Crystal	Case	Theory	Remark	¹⁷O C_Q [MHz]
low-density amorphous InGaZnO4 (4.75 g/cm³)	O atom (bonded to 1 In and 2 Ga at 1.84 to 2.14 Å), non-defective cell, melt-quench realization 3	LAK on r²SCAN geometries	such values missed their lab check; a learned potential made the glass	3.98